At the HSE06 with spin–orbit coupling level, the junction between ZnS0.6875Se0.0625Te0.25 and Zn0.5Mg0.5S0.5Se0.5 on Zn0.875Cd0.125Se(001) shows a barrier height for electrons going from the first layer to the second layer of 0.0782 eV, a barrier height for holes going from the first layer to the second layer of 0.905 eV, a calculated band gap Eg of the first layer of 2.20 eV and a calculated band gap Eg of the second layer of 3.19 eV.
According to HSE06 with spin–orbit coupling, the junction between GaAs and In0.5625Al0.0625Ga0.375As0.625P0.375 on GaAs(001) has a barrier height for electrons going from the first layer to the second layer of -0.171 eV, a barrier height for holes going from the first layer to the second layer of 0.0319 eV, a calculated band gap Eg of the first layer of 1.30 eV and a calculated band gap Eg of the second layer of 1.17 eV.
At the r²SCAN+rVV10 level, In(101) on KCl(110) (rock salt structure) shows an interfacial separation of 3.26 Å.
According to r²SCAN+rVV10, Pmmn Cu3Al(021) on P4/nmm BaZrN2(001) has a minimum distance across the interface d_min of 1.92 Å and an interfacial dipole shift of 3.74 eV.
At the r²SCAN with HSE06 band edges level, a MgPt gate on a-Al2O3 (remark: a learned potential made the glass; doubtful) shows a hole Schottky barrier of 4.58 eV.
According to r²SCAN+rVV10, Ti9Se2 (010) (Pbam) on W (100) (Im-3m), lattice match 2 has a work of separation W_sep of 4.23 J/m^2, a minimum distance across the interface d_min of 2.48 Å and a junction contact potential of -0.281 eV.
At the r2SCAN level, HfNi2Al5 in #139 shows a net spin moment of 0.00 μB/atom.
At the r²SCAN+rVV10 level, MgAl2Se4 (0001) (R-3m) on CuGaSe2 (101) (I-42d) shows a work of separation W_sep of 0.184 J/m^2, a minimum distance across the interface d_min of 3.43 Å and an interfacial dipole shift of -0.0872 eV.
At the r²SCAN+rVV10 with HSE06 band edges level, InGaSb2 (100) (P-4m2) [zincblende (110)] on top of InAs (110) (F-43m) shows a barrier height for holes going from the film to the substrate of 0.665 eV and a barrier height for electrons going from the substrate to the film of 0.487 eV.
According to r²SCAN+rVV10 with HSE06 band edges, ZrO2 (101) (P42/nmc) contacted by Ru (0001) (P63/mmc) (remark: this method failed a lab check: a barrier's change between two metals on one substrate) has an electron Schottky barrier of 1.90 eV and a hole Schottky barrier of 3.79 eV.
At the r2SCAN level, a Mg contact on Ga2AsSb (110) shows an areal energy density of the interface of -0.138 J/m^2.
According to r²SCAN+rVV10 with HSE06 band edges, GeTe (11-20) (R3m) contacted by CoSi (110) (P213) (remark: this method failed a lab check: a barrier's change between two metals on one substrate) has an electron Schottky barrier of 0.891 eV.
At the HSE06 with r²SCAN's spin-orbit shift level, BiTeCl on SnSe2 shows a calculated band gap Eg of the bottom layer of 1.45 eV and a calculated band gap Eg of the top layer of 1.54 eV.
According to r²SCAN+rVV10, LaCu2 (10-11) (P6/mmm) on CsF (100) (Fm-3m) (remark: this method failed a lab check: work of separation) has a work of separation W_sep of 0.560 J/m^2.
At the r²SCAN+rVV10 level, FePt (001) (P4/mmm) on ZnTe (100) (F-43m) shows a minimum distance across the interface d_min of 2.52 Å and an interfacial dipole shift of -1.19 eV.
At the r²SCAN+rVV10 with HSE06 band edges level, Fm-3m Ag(110) on I-42d AgAlSe2(101) (remark: this method failed a lab check: a barrier's change between two metals on one substrate) shows an electron Schottky barrier of 1.15 eV and a hole Schottky barrier of 1.16 eV.
According to r²SCAN+rVV10, the 2D heterostructure TiNBr/InSe has an areal binding energy of 10.6 meV/Å², an interlayer spacing of 3.54 Å and a dipole-induced potential step at the interface of -0.0208 eV.
At the r²SCAN+rVV10 level, P63/mmc Ti2AlC(0001) on F-43m BeS(100) (remark: this method failed a lab check: work of separation) shows a work of separation W_sep of 2.50 J/m^2.
At the r²SCAN+rVV10 with HSE06 band edges level, CaTe (100) (Fm-3m) on top of BN (110) (F-43m) shows a barrier height for holes going from the film to the substrate of 2.96 eV and a barrier height for electrons going from the substrate to the film of -0.812 eV.
At the r2SCAN level, niobium(II) oxide (NbO) in #221 shows a volumetric mass density of 7.23 g/cm^3, an E_hull (compound itself excluded from the hull) of -51 meV atom⁻¹, an atomisation energy per atom of 6.85 eV per atom and a total DOS at the Fermi energy of 0.35 per eV per atom. In experiments on NbO (Pm-3m), the density is 7.3 g/cm³ (cubic, theoretical density) and the cohesive energy is 7.3 eV per atom (heat of atomization of crystalline solid).
According to r²SCAN+rVV10, RbHoO2 (0001) (R-3m) on GeSe (100) (Pnma) has a work of separation W_sep of 0.270 J/m^2, a minimum distance across the interface d_min of 3.63 Å and an interfacial dipole shift of -2.44 eV.
According to r²SCAN+rVV10, Im-3m Ta(110) on Pnma CaTiO3(010), fit 4 (remark: this method failed a lab check: work of separation) has a work of separation W_sep of 2.65 J/m^2.
According to r²SCAN+rVV10, Nb2AlC (0001) (P63/mmc) on Cs2PbCl6 (111) (Fm-3m) (remark: this method failed a lab check: work of separation) has a work of separation W_sep of 2.68 J/m^2.
At the r²SCAN+rVV10 with HSE06 band edges level, YCuS2 (101) (Pnma) on top of SnO (001) (P4/nmm) shows a barrier height for holes going from the film to the substrate of -1.26 eV and a barrier height for electrons going from the substrate to the film of 1.14 eV.
At the r²SCAN+rVV10 level, SiO2 (10-10) (P3221) on NaN3 (01-12) (R-3m) shows a minimum distance across the interface d_min of 1.75 Å.
According to r²SCAN with HSE06 band edges, a HfPt gate on a-Al2O3 (remark: a learned potential made the glass; doubtful) has a hole Schottky barrier of 4.42 eV.
At the r²SCAN with hybrid band edges level, the GaN–a-Al0.8Si0.2O0.64N0.64 interface (remark: a learned potential made the glass) shows a valence band discontinuity (barrier for holes) of -0.166 eV.
According to r²SCAN+rVV10, Fm-3m Cu(111) on P-3m1 CaCd2Sb2(0001) (remark: this method failed a lab check: work of separation) has a work of separation W_sep of 1.50 J/m^2.
According to a dielectric-dependent hybrid with spin–orbit coupling, the junction between SrZr0.25Hf0.75O3 and SrHf0.25Ti0.75O3 on PbHf0.25Ti0.75O3(001) (remark: this method failed a lab check: barrier for electrons) has a barrier height for electrons going from the first layer to the second layer of -1.99 eV.
According to r2SCAN, a Pt3Ru gate on a-SiO2 (remark: a learned potential made the glass) has a gate electrode EWF of 5.03 eV, a work function of the separated electrode of 5.29 eV and a work of separation with slabs frozen at the interface geometry of 0.482 J/m^2.
At the r²SCAN+rVV10 level, La2O2Te (103) (I4/mmm) on DyNiSb (110) (F-43m) shows a work of separation W_sep of 0.982 J/m^2, a minimum distance across the interface d_min of 2.21 Å and an interfacial dipole shift of -0.558 eV.
At the r²SCAN+rVV10 level, PtCoO2 (11-20) (R-3m) on W (100) (Im-3m), lattice match 4 shows a work of separation W_sep of 4.31 J/m^2, a minimum distance across the interface d_min of 2.00 Å and a junction contact potential of 0.481 eV.